Computed values

[DFT-r2SCAN] CoMoP (100) surface (Pnma, no. 62), 5.7 Å thin film: surface energy = 3.01 J/m2